{"formula": "IrO2", "sg": "P42/mnm", "case": "-1% uniaxial strain along [100]", "xc": "DFT-PBEsol", "remark": "without LO-TO splitting", "highest phonon wavenumber at q = 0 (without LO–TO splitting) [cm^-1]": 753, "experiment": "unstrained IrO2 (rutile, P42/mnm): highest zone-centre phonon = 752 cm⁻¹ (A1g, highest of Raman-active modes only, Raman scattering)"}
{"formula": "RuCuBi2O6", "sg": "R3", "xc": "DFT-PBEsol", "remark": "not the ground state; doubtful: the cell's symmetry or starting geometry may have kept it from a lower structure; without LO-TO splitting", "highest phonon wavenumber at q = 0 (without LO–TO splitting) [cm^-1]": 587}
{"formula": "ordered ZnSe0.5Te0.5", "sg": "R3m", "xc": "r2SCAN+rVV10", "V/N [Å^3/atom]": 29.6}
{"formula": "PbCdSn2Se4", "sg": "C2/m", "case": "(010) biaxial strain, ε = +1.5%", "xc": "PET-OMat-S (machine-learned potential)", "remark": "without LO-TO splitting", "highest phonon wavenumber at q = 0 (without LO–TO splitting) [cm^-1]": 141}
{"formula": "B7P2As3Sb2", "sg": "R3m", "xc": "DFT-PBEsol", "G_VRH [GPa]": 117.0, "polycrystalline Young's modulus (Hill) [GPa]": 271.7, "c11 [GPa]": 298.2, "c12 [GPa]": 54.88, "c13 [GPa]": 41.63}
{"formula": "Hf5Cr", "sg": "Cmmm", "xc": "PET-OMat-S (machine-learned potential)", "compression modulus [GPa]": 103}
{"formula": "NaAgH3", "sg": "I4/mmm", "xc": "DFT-HSE06", "remark": "without LO-TO splitting", "highest phonon wavenumber at q = 0 (without LO–TO splitting) [cm^-1]": 1371}
{"formula": "HfO2", "sg": "P42/nmc", "case": "at 5 GPa", "xc": "DFT-PBEsol", "theoretical Eg [eV]": 4.53, "experiment": "HfO2 (phase not stated) at ambient pressure: band gap = 5.6 eV"}
{"formula": "Hf2NbSn", "sg": "P4/mmm", "xc": "DFT-PBEsol", "c13 [GPa]": 92.64, "c33 [GPa]": 190.7, "c44 [GPa]": 76.52, "Poisson's ratio (Hill)": 0.313, "polycrystalline P-wave velocity [km/s]": 4.143, "isotropic aggregate VS [km/s]": 2.163}
{"formula": "ordered In0.2Al0.8Sb", "sg": "I-4", "xc": "evGW0@r2SCAN", "theoretical direct band gap [eV]": 2.068}
{"formula": "Pb2Ge3C", "sg": "Cm", "case": "at 4 gigapascals", "xc": "rMS-RPBEl", "mean density of states in a window of roughly ±0.2 eV centred on EF [states/eV per atom]": 0.120}
{"formula": "NiTi", "sg": "P21/m", "xc": "DFT-r2SCAN", "remark": "without LO-TO splitting", "highest phonon wavenumber at q = 0 (without LO–TO splitting) [cm^-1]": 257}